Simulation summary

At the GGA-PBEsol level, neutral Se on the Sn site (Se_Sn) (next to 6 S) in TiSn3S7Se [Cm, #8] (24-atom host supercell, chemical potentials taken from the elemental phases) shows a defect formation energy of 1.76 eV.
According to MACE-MPA-0 (machine-learned potential), neutral Si on the Cd site (Si_Cd) in CdSnSi2O6 [C2/c, #15] (40-atom host supercell, chemical potentials taken from the elemental phases) has a defect formation energy of 0.37 eV.
At the PBE+D3(BJ) level, a neutral Si interstitial (Si_i) in GeSi5N8 [Pm, #6] (28-atom host supercell, chemical potentials taken from the elemental phases) (remark: doubtful: it includes the strain energy of another functional's geometry) shows a defect formation energy of 4.72 eV.
According to GGA-PBEsol, Pt substituting for Co (site 1 of 2) in TaWCo6 [P-6m2] (8.33% Pt) has a lattice constant a of 5.135 Å, a lattice constant c of 4.110 Å, a mean distance from the doped site to its 12 nearest neighbours of 2.568 Å and a change in volume per atom of 3.381 %.
At the GGA-PBE level, the (11-20) Co2AlSi2 surface [P-3m1, #164] (d_slab = 5.8 Å) shows a work function of 4.73 eV.
At the HSE06@PBE level, a freestanding sheet of Sb4SeTe5 shows an ionization potential of 5.01 eV.
According to rSCAN, MgSc6HfO12 [C2, #5] (remark: doubtful: it includes the strain energy of another functional's geometry) has an energy of formation of -3.55 eV per atom.
According to GGA-PBE, the (001) MoCr2Ge6 surface [C222, #21] (d_slab = 20.0 Å) (remark: doubtful) has a work function of 4.37 eV.